Computed values

LAK on r2SCAN geometries predicts that an O atom (bonded to 1 Ga and 2 Zn at 1.83 to 2.01 Å) in InGaZnO₄ in a low-density amorphous state at 5.24 g/cm³ (quenched structure 5, no defects) (remark: such values missed their lab check; a learned potential made the glass) has a ¹⁷O quadrupole coupling constant (C_Q) of -4.44 MHz. HSE06 on r2SCAN geometries gives an O atom (bonded to 2 In and 2 Zn; 3.80 Å from the defect) at an O vacancy holding one H (charge +1; as H on metal; the missing O was bonded to 2 In and 2 Zn; nearest metals Zn at 1.8 Å, Zn at 2.3 Å, In at 2.5 Å, In at 2.6 Å and Zn at 2.8 Å) in amorphous indium-zinc oxide (1:3 In:Zn) (remark: such values missed their lab check; a learned potential made the glass) a ¹⁷O quadrupole coupling constant (C_Q) of 2.20 MHz. r2SCAN meta-GGA gives an O atom (bonded to 2 In and 1 Ga; 2.81 Å from the defect) at interstitial H (charge +1; as a hydroxyl; nearest metals Zn at 2.5 Å, In at 2.5 Å, In at 2.6 Å, Ga at 2.7 Å and In at 3.1 Å) in amorphous multicomponent oxide with In, Ga and Zn cations in a mole ratio of 2:1:1 (remark: such values missed their lab check; a learned potential made the glass) a ¹⁷O quadrupole coupling constant (C_Q) of 5.76 MHz and a η (EFG) of 0.54.